Simulation summary

Compound	System	Theory	Shortest bond from adsorbate Al to surface Ir [Å]	Shortest bond from adsorbate Al to surface Al [Å]	Al-C bond length within the adsorbate [Å]	Longest C-H bond length within the adsorbate [Å]
Al(CH$_{3}$)$_{2}$ adsorbate on the IrAl(110) slab with mixed Al–Ir termination and a pre-existing adlayer of 2.9 CH$_{2}$CHCH$_{2}$ units per nm²	surface cell area 1.02 nm²	rev-vdW-DF2	2.62	2.99	2.00	1.11